Simulation summary

Q: What does DFT-LDA give for Cd substituting for Hg in AgHg2InTe4 in I-42m (1 in 8) (remark: doubtful: it includes the strain energy of another functional's geometry)?
A: The substitution energy is -0.42 eV.

Task: estimate the SCAN+rVV10 result for a cobalt-for-zinc substitution (Co_Zn) in zinc oxide (ZnO) in #216 (sublattice concentration 1/16) (remark: doubtful: it includes the strain energy of another functional's geometry).
Answer: substitution energy 0.95 eV